{"compound": "InGaS2", "space_group": "No. 140", "system": "substitutional Hg impurity at the Ga site (Hg_Ga), 1/8 substitution", "method": "r²SCAN", "energy of substitution [eV]": 2.36}